Simulation summary

With r2SCAN meta-GGA, we obtain for CaRhF₆ (C2/m) a V/N of 16.1 Å³ per atom.

Calculations on GdAuTe₂ (P4̄2₁m) with r2SCAN+rVV10 yield a modulus of the Gd atomic spin moment with SO coupling of 6.99 μB.

With r2SCAN meta-GGA, we obtain for Sr₂Zn₄Sn₃Ge (P4̄m2) a reflectivity at 450 nm of 56 %, a reflectivity at 550 nm of 57 %, a reflectivity at 633 nm of 51 % and a reflectivity at 650 nm of 50 %.

With r2SCAN meta-GGA, we obtain for Ba5Mg2In (Pbam) a net magnetization of 0.00 μB per atom.

Calculations on LaAcCu₂Ge₂ (P3̄m1) with r2SCAN meta-GGA yield a heat of formation of -0.71 eV per atom.

With r2SCAN meta-GGA, we obtain for CePtIn (P6̄2m) an electronic density of states at the Fermi level N(E_F) of 1.35 per eV per atom.

With r2SCAN meta-GGA, we obtain for Zr₄AgC₃ (P6₃/mmc) an ε_2^inter(0.5 eV) of 50, an ε_2^inter(0.75 eV) of 37, an ε_2^inter(1 eV) of 36, an ε_2^inter(1.25 eV) of 31, an ε_2^inter(1.5 eV) of 19 and an ε_2^inter(2 eV) of 14.

With r2SCAN meta-GGA, we obtain for Ca₄Zn₃Sn (R3̄m) a tin electric field gradient (V_zz) of -0.03 ×10²¹ V/m².